Computed values

amorphous In-Zn-O with In:Zn = 1:2, Zn atom (bonded to 4 O; 2.63 Å from the defect) at an O vacancy holding two H (charge +2; as one H on metal and a hydroxyl; the missing O was bonded to 1 In and 3 Zn; nearest metals Zn at 1.9 Å, Zn at 2.0 Å, In at 2.2 Å, Zn at 2.2 Å and Zn at 2.8 Å) by LAK on r2SCAN geometries (remark: such values missed their lab check; a learned potential made the glass; the sign means little, as η is near 1) → ⁶⁷Zn quadrupolar coupling constant C_Q -15.9 MHz
amorphous In-Ga-Zn oxide (In:Ga:Zn = 3:2:1), Zn atom (bonded to 4 O at 1.88 to 2.01 Å), defect-free, quenched sample 3 by HSE06 on r2SCAN geometries (remark: such values missed their lab check; a learned potential made the glass) → ⁶⁷Zn quadrupolar coupling constant C_Q -24.4 MHz
amorphous In-Zn-O with In:Zn = 1:5, Zn atom (bonded to 4 O; 3.89 Å from the defect) at interstitial H (charge -1; as H on metal; nearest metals Zn at 1.7 Å, Zn at 1.7 Å, Zn at 1.7 Å, Zn at 3.3 Å and Zn at 3.4 Å) by LAK on r2SCAN geometries (remark: such values missed their lab check; a learned potential made the glass; usually not the lowest form at this charge) → ⁶⁷Zn quadrupolar coupling constant C_Q -18.7 MHz
amorphous In-Zn-O with In:Zn = 2:1, Zn atom (bonded to 4 O at 1.89 to 2.10 Å), pristine structure from quench run 6 by r2SCAN (remark: such values missed their lab check; a learned potential made the glass) → ⁶⁷Zn quadrupolar coupling constant C_Q -26.1 MHz, EFG asymmetry parameter η 0.77